Simulation summary

Crystal	Space group	Case	Functional	Remark	Result
LiAg2Ga	Fm-3m	Cd atom occupying an Ag lattice site, 1 out of 16	vdW-DF-C09	-	density of electronic states g(E) within roughly 0.4 eV on either side of the Fermi level 0.265 states/eV per atom
Mo4SSeTe6	Pm	-	r²SCAN	doubtful: it includes the strain energy of another functional's geometry	formation energy from the elements -0.35 eV atom⁻¹
ordered FeTe0.5Se1.5	Pm	-	r²SCAN	-	effective mass of electrons 1.88 m₀
PtAs2	-	(001) film, about 11 Å thick, with Bi for the outermost As	GGA-PBEsol	-	E_vac − EF 3.85 eV
ordered HgSe0.5Te0.5	P3m1	-	HSE06	-	calculated largest spacing between adjacent energy levels near the Fermi level 0.204 eV; calculated E_gap (HOMO-LUMO) 0.204 eV
NbSb2O7F	Cmmm	-	LDA	doubtful	density of electronic states g(E) within roughly 0.4 eV on either side of the Fermi level 0.079 states/eV per atom
K6ZnS4	P63mc	As atom occupying a S lattice site (7-fold site), 12.5% As doping	TPSS	-	net spin magnetization integrated over the cell 0.999 Bohr magnetons; highest spin moment of any atom 0.327 Bohr magnetons
cadmium orthosilicate (Cd2SiO4)	Pbam	(010)-oriented surface, t_film = 9.7 Å	r²SCAN	-	calculated direct band gap 1.119 eV
Ba2TiSnO6	P4mm	F atom occupying an O lattice site (next to 2 Sn), 16.7% F doping	LDA	-	calculated largest spacing between adjacent energy levels near the Fermi level 1.568 eV; calculated E_gap (HOMO-LUMO) 0.000 eV
PbSO3	P21/m	(010) surface, 10.6 Å film	LDA	doubtful: it includes the strain energy of another functional's geometry	γ_surf 0.46 J/m2
TaMoSe4	Cm	-	r²SCAN	-	density of electronic states g(E) within roughly 0.4 eV on either side of the Fermi level 0.502 states/eV per atom
(010) ordered Bi2S1.5Te1.5 surface	Cm	t_film = 8.4 Å	r²SCAN	-	CBM depth below vacuum 3.91 eV
Sc2InAl2N5	R-3m	neutral In vacancy defect, 40-atom host supercell, chemical potentials taken from the elemental phases	PET-OMat-S (machine-learned potential)	-	E_form 3.32 eV
(110) TiNiCu surface	I4mm	t_film = 11.1 Å	GGA-PBE	-	γ_surf 1.73 J/m2
CdZnSnO4	Imma	-	HSE06@PBE	-	calculated energy band gap 2.06 eV
HfZr2TiSi8	Cm	neutral Zr vacancy (site 2 of 2), 36-atom cell	LDA	-	density of electronic states g(E) within roughly 0.4 eV on either side of the Fermi level 0.247 states/eV per atom
ordered WS0.5Se1.5	P3m1	neutral S vacancy defect, 24-atom host supercell, chemical potentials taken from the elemental phases	MACE-MPA-0+D3(BJ) (machine-learned potential)	-	E_form 3.65 eV
(001) BaNi2As2 surface	C2/m	t_film = 11.9 Å	GGA-PBEsol	-	density of electronic states g(E) within roughly 0.2 eV on either side of the Fermi level 0.683 states/eV per atom
HfSnSSe3	P3m1	neutral Se on the Sn site, 24-atom host supercell, chemical potentials taken from the elemental phases	WC	doubtful: it includes the strain energy of another functional's geometry	E_form 1.71 eV
Ru5Rh2	C2/m	-	r²SCAN	-	formation energy from the elements 0.07 eV atom⁻¹
(010) AlGa5As6 surface	Cm	t_film = 18.3 Å	HSE06@PBE	-	calculated energy band gap 1.42 eV
(100) PtPdSi surface	I-4m2	t_film = 8.1 Å	r²SCAN	-	density of electronic states g(E) within roughly 0.2 eV on either side of the Fermi level 0.391 states/eV per atom
germanium(II) selenide (GeSe)	-	Cu atom occupying a Ge lattice site in a sheet, 1 out of 16	r²SCAN+rVV10	doubtful: it includes the strain energy of another functional's geometry	energy of substitution 0.58 eV
cobalt metal (Co)	Fm-3m	(001)-oriented surface, t_film = 10.4 Å	GGA-PBEsol	-	magnetization M 1.71 Bohr magnetons per atom